First-principles data

When the (10-11) surface of Ti7Sn4 (R-3m) (14.3 Å film) is calculated with hybrid DFT (HSE06) (remark: doubtful: it includes the strain energy of another functional's geometry), the surface energy σ is 1.8 J m-2.